TS1 of aqueous Si-Ge oxidation by HO₂⁻ in the SiGe cluster model Si(GeH₃)(SiH₃)(OH)-GeH₃, 3 further explicit waters, etchant at 1 mol/L, multistep oxidation; at this point: Si-O forms
functional: B3LYP-D4/C-PCM
Si–Ge_LG distance (LG: leaving group): 2.433 Å
absolute value of the imaginary frequency: 89 1/cm
length of the partially formed Si-O bond: 2.359 Å
angle between the incoming and leaving groups at the reaction center: 176 deg

bare InAs(110) slab, etch step PF3(g) → F (on 1 In) + PF2 (on 1 As) (PF3 breaking its P-F bond), 1.57 nm² slab model
functional: r2SCAN+rVV10
outward dipole moment of the cell with the products adsorbed, relative to the unreacted surface: -0.15 e Å